Computed values

- amorphous InGaZnO4, O atom (bonded to 2 In and 2 Zn; 2.72 Å from the defect) at an O vacancy holding one H (charge +1; as H on metal; the missing O was bonded to 3 In and 1 Zn; nearest metals Zn at 1.8 Å, In at 2.1 Å, In at 2.4 Å, In at 2.5 Å and Ga at 3.6 Å): DFT (r2SCAN) (remark: such values missed their lab check; a learned potential made the glass) ¹⁷O quadrupolar coupling constant C_Q -1.98 MHz, quadrupolar asymmetry 0.80